RPBE gives diffusion of the Ti vacancy along the Σ11 (113)[1-10] symmetric tilt grain boundary in rock-salt TiN (remark: not checked against measurements; not relaxed in its magnetic state) a ΔE_seg (reference: same defect in bulk TiN, negative = segregation favored) of -0.37 eV.